Simulation summary

| Crystal | Space group | Case | Theory | Result |
|---|---|---|---|---|
| Gd3RuO7 | Cmcm | (111) surface | r²SCAN+rVV10 | surface energy 1.65 J/m2 |
| Co4Ni5 | I4/mmm | - | r2SCAN | bulk elastic modulus 220 GPa |